According to LC-ωPBE-D3(BJ)/SMD//B3LYP-D4 with no outer waters and a literature proton hydration energy, the electrode reaction [WOF5(OH)]²⁻ + e⁻ ⇄ [WOF5(OH)]³⁻ (aqueous) (remark: the same calculation in ωB97M-V/SMD missed its lab check; the method's mean absolute error on like measurements is 0.44 V) has a standard reduction potential on the SHE scale of -1.91 V.

According to HSE06//r²SCAN+rVV10, the removal of one surface atom as CCl4(g) on diamond(111), with one H on each top C atom, after replacing 4.6 H per nm² by Cl (lateral cell area of 0.88 nm²) (remark: not checked against measurements; an upper bound) has a minimum removal energy over the sites sampled, any ligands coming from the surface of 11.29 eV.

According to r²SCAN+rVV10, one P atom on free-standing monolayer h-BN with a six-atom pore (one ring) whose 6 edge atoms are each terminated by one H (remark: not checked against measurements) has a further energy gain over its best ordinary site (at a site where it displaces an atom of the sheet, at coarser settings) of 1.28 eV.

At the HSE level, (V_N + H) near the interface of polar-oriented GaN with overlying Si3N4 (d = 6.0 Å into GaN, interface 2: N-polar GaN(000-1)/Si3N4) (remark: one site in one model; this method missed its lab check) shows an a_iso (69Ga, atom with the most spin, q = +1) of 911.9 MHz.

According to RPBE//rev-vdW-DF2, the reaction Hf(NH)Br3* → Hf(HBr)NBr2* on Hf/N-terminated HfN(100) (remark: this method puts whole depositions too far uphill) has a ΔrE for separately adsorbed species of 3.05 eV.

According to r²SCAN+rVV10, the reaction As-As + HF → As-F + H-As of one molecule with one As-As bond in As2Se3 with an amorphous structure (at one typical 2.52 Å bond, attacked As bonded to 2 Se and 1 As, leaving As bonded to 2 Se and 1 As at 93° and 106° to the bond) (remark: barely checked against measurements; a learned potential made the glass; probably about 0.2 eV too low, to judge by coupled cluster on molecules; the highest of 3 saddles; a higher saddle may lie on the way) has a barrier height ΔE‡ relative to the infinitely separated molecule and glass of 1.38 eV and a reaction barrier measured from the molecule's most stable state beside the bond of 1.47 eV.

At the DD-PBE0 on HSE06 geometries level, the point defect Pt_Si in beta-SiC (3C polytype, charge +1, spin 1/2, about C1 symmetry, nucleus: Si with 4 C at 1.88 Å, 3.1 Å from the atom with the most spin) shows a ∫(ρ↑ − ρ↓) dV over the atom's Voronoi cell of 0.008 electrons.

At the r²SCAN+rVV10 level, a shorted capacitor of tetragonal (P4mm) PbZr0.5Ti0.5O3 (001) between Ni-ended NiAl(001) electrodes (17 cation planes thick, ending in (Zr,Ti)O2, ordered alloy, CsCl-type NiAl strained to fit the film, abrupt single-domain model) (remark: not checked against measurements; carriers spilled into the film in r2SCAN+rVV10, so barriers and fields reflect a pinned band edge, not the interface) shows an internal electric field along the film normal (positive along the polarization) of -4.2 MV/cm.

According to r²SCAN-D4//ωB97X-D3(BJ), the gas-phase dissociative ionization e⁻ + MgCp2(NH3) → MgCp2 + NH3⁺ + 2 e⁻ (remark: not checked against measurements) has a thermochemical threshold at 0 K of 10.29 eV.

At the r²SCAN level, a Zn atom (bonded to 3 O at 1.84 to 1.99 Å) in a-GaZnO (Ga:Zn = 1:2) (pristine, quenched model 6) (remark: such values missed their lab check; a learned potential made the glass) shows a ⁶⁷Zn quadrupolar coupling constant C_Q of 45.1 MHz and an EFG asymmetry parameter η of 0.56.

According to optB88-vdW//rev-vdW-DF2, the elementary step Co(CH2CHCH2)(CO)3* → Co(CH2CHCH)(CO)3* + H* on CoSi(100) (Co/Si termination, N(CH3)2 precoverage 2.6 nm⁻²) (simulation cell of 1.56 nm² in the surface plane) (remark: the same calculation in rev-vdW-DF2 missed its lab check on clean surfaces' barriers; an adsorbed state may be short-lived) has a barrier height from the adsorbed reactant to the transition state of 0.40 eV.

At the GGA-PBEsol level, wurtzite ZnO with Li on 8.33% of the cation sites and Y on 8.33% of the cation sites (stress-free, one quasi-random Zn40Li4Y4O48 cell, lowest unconstrained path found for polarization reversal in 48 formula units) (remark: not checked against measurements) shows a polarisation switching barrier of 42.0 meV per formula unit.